First-principles data

Task: estimate the r²SCAN result for S segregated at the Σ7 (321)[$\bar{1}$11] symmetric tilt grain boundary in fcc Rh (on the most open Rh site of the GB, 1 solute/0.81 nm²) (remark: this method missed its lab check).
Answer: solute segregation energy, referenced to a substitutional site in bulk Rh (negative values favour segregation) -1.45 eV